With r2SCAN+rVV10, we obtain for the reaction O-H* + Ti(NMe2)4 → O-Ti(NMe2)3* + HNMe2 (first ligand exchange) on OH/H-terminated Si(100)-(2×1) (one of each per dimer, all OH on the same side of the dimer row) (1.18 nm² cell) (remark: so low a frequency is only rough) a lower limit on νi of the TS imaginary mode of 46 cm⁻¹.